hydroxylated α-cristobalite SiO2(101) (single silanols, 4.9 OH/nm²), band of the umbrella of CH3 bonded to O (2 modes per cell) at the reacting site after the step O-H* + SiPh(OMe)3 → O-SiPh(OMe)2* + MeOH, cell area 1.6 nm² by DFT-PBEsol (remark: not checked against measurements; the product may have lower forms) → infrared intensity per cell for polarization perpendicular to the surface 4.4 km/mol
otherwise H-covered Si(001)-2×1, band of the wag of GeH2 bonded to two Si (mixed with the twist of GeH2 bonded to two Si; one mode per cell) at the reacting site before the step Cl* + H* → HCl(g) (with both atoms from the first of two neighbouring top atoms that aren't dimerised (SiH-Cl and GeH-H); each site atom also has an outer H), 2.4 nm² cell by rev-vdW-DF2 (remark: not checked against measurements) → infrared intensity per cell for polarization perpendicular to the surface 0.0 km/mol
bare (0001) surface of β-Si3N4, band of the antisymmetric deformation of CH3 bonded to N (the lower in wavenumber of 2 such; one mode per cell) at the reacting site after the step Hf(NEtMe)4 → Hf(NEtMe)3* + NEtMe*, cell area 1.5 nm² by DFT-PBEsol (remark: not checked against measurements; the product may have lower forms) → infrared intensity per cell for polarization perpendicular to the surface 2.3 km/mol